{"compound": "α-cristobalite SiO2(101) slab with 4.9 single Si–OH groups per square nanometer of surface", "system": "reaction O-Zr(NEtMe)3* → O-ZrH(NEtMe)2* + MeN=CHMe (β-hydride elimination; following O-H* + Zr(NEtMe)4 → O-Zr(NEtMe)3* + HNEtMe; the grafted Zr is bonded to one O and one OH of the surface), 1.63 nm² cell", "method": "transition-state theory on RPBE//r²SCAN+rVV10", "remark": "not checked against measurements", "base-10 logarithm of the rate constant in s⁻¹ for crossing the activation barrier at 100 °C": -5.7, "base-10 logarithm of the rate constant in s⁻¹ for crossing the activation barrier at 200 °C": -1.9, "base-10 logarithm of the rate constant in s⁻¹ for crossing the activation barrier at 300 °C": 0.7, "base-10 logarithm of the rate constant in s⁻¹ for crossing the activation barrier at 400 °C": 2.5}